DFT results

| formula | symmetry | functional | result | lab value |
|---|---|---|---|---|
| HgWO4 | No. 15 | a calculation of effective masses (r2SCAN on HSE06's structure, without spin-orbit coupling) | averaged hole mass from the r2SCAN meta-GGA 1.44 m0; DOS effective mass of electrons m_de 1.73 m0; effective electron mass m_n* in the direction of lowest mass 0.38 m0; effective electron mass m_n* in the direction of largest mass 2.42 m0; vertical energy gap from the conduction band edge to the next band up 0.52 eV; m*_DOS,h 2.63 m0 | - |
| Ba2GePoO6 | No. 225 | a calculation of effective masses (r2SCAN on HSE06's structure, without spin-orbit coupling) | averaged hole mass from the r2SCAN meta-GGA 0.82 m0; DOS effective mass of electrons m_de 0.77 m0; effective electron mass m_n* in the direction of lowest mass 0.31 m0; effective electron mass m_n* in the direction of largest mass 0.31 m0; vertical energy gap from the conduction band edge to the next band up 3.00 eV; m*_DOS,h 4.26 m0 | - |
| chalcopyrite ZnGeN2 | - | a calculation of effective masses (r2SCAN on HSE06's structure, without spin-orbit coupling) | averaged hole mass from the r2SCAN meta-GGA 0.86 m0; DOS effective mass of electrons m_de 0.19 m0; effective electron mass m_n* in the direction of lowest mass 0.19 m0; effective electron mass m_n* in the direction of largest mass 0.20 m0; vertical energy gap from the conduction band edge to the next band up 1.61 eV; m*_DOS,h 0.95 m0 | - |
| beta-TeO3 | - | a calculation of effective masses (r2SCAN on HSE06's structure, without spin-orbit coupling) | averaged hole mass from the r2SCAN meta-GGA 3.61 m0; DOS effective mass of electrons m_de 0.58 m0; effective electron mass m_n* in the direction of lowest mass 0.46 m0; effective electron mass m_n* in the direction of largest mass 0.68 m0; m*_DOS,h 9.33 m0; m_h* along the lightest direction 2.58 m0 | - |
| RbLaO2 | No. 166 | a calculation of effective masses (r2SCAN on HSE06's structure, without spin-orbit coupling) | averaged hole mass from the r2SCAN meta-GGA 2.11 m0; DOS effective mass of electrons m_de 1.53 m0; effective electron mass m_n* in the direction of lowest mass 0.64 m0; effective electron mass m_n* in the direction of largest mass 0.73 m0; vertical energy gap from the conduction band edge to the next band up 2.04 eV; m*_DOS,h 8.20 m0 | - |
| LuInS2 | No. 166 | r²SCAN | averaged hole mass from the r2SCAN meta-GGA 0.31 m0; DOS effective mass of electrons m_de 1.91 m0; effective electron mass m_n* in the direction of lowest mass 0.68 m0; effective electron mass m_n* in the direction of largest mass 0.99 m0; vertical energy gap from the conduction band edge to the next band up 0.52 eV; m*_DOS,h 0.38 m0 | - |
| CdTeO4 | No. 13 | a calculation of effective masses (r2SCAN on HSE06's structure, without spin-orbit coupling) | averaged hole mass from the r2SCAN meta-GGA 2.17 m0; DOS effective mass of electrons m_de 0.27 m0; effective electron mass m_n* in the direction of lowest mass 0.23 m0; effective electron mass m_n* in the direction of largest mass 0.32 m0; vertical energy gap from the conduction band edge to the next band up 3.48 eV; m*_DOS,h 2.00 m0 | - |
| zinc blende ZnS | - | a calculation of effective masses (r2SCAN on HSE06's structure, without spin-orbit coupling) | averaged hole mass from the r2SCAN meta-GGA 0.78 m0; DOS effective mass of electrons m_de 0.20 m0; effective electron mass m_n* in the direction of lowest mass 0.20 m0; effective electron mass m_n* in the direction of largest mass 0.20 m0; vertical energy gap from the conduction band edge to the next band up 4.27 eV; m*_DOS,h 2.27 m0 | hole mass 0.59 m_e (zincblende, 300 K), electron mass 0.34 m_e (cubic) |